Simulation summary

transition-state theory on HSE06-D3(BJ)//r²SCAN+rVV10 run on a-HfO2 with an OH site density of 6.7 sites/nm², reaction Si2H6 → SiH2(SiH3)* + H*, in-plane cell area 1.19 nm², pressure of the gas 10 Pa (remark: r2SCAN+rVV10 missed its lab check on sticking probabilities; a lower path may exist; one patch of a glass that a learned potential made; other bonds change too; the saddle may be that of another motion; with estimated vibrations) finished: log10 of the rate constant of the reaction from the adsorbed state in s⁻¹ (250 °C) = 3.0